formula; symmetry; method; remark; S_undoped(900 K) [μV K⁻¹]
CdGeN2; I-42d; r2SCAN+SOC; The undoped crystal's own electrons and holes change the coefficient by 10 μV/K or more up to 10¹⁸ per cm³ at 900 K, and the second set's often at heavier doping and lower temperature too. Those values hang on the gap, and on giving electrons and holes the same relaxation time. r2SCAN usually makes a gap too narrow. HSE06 gives these bands a gap of 2.03 eV; -535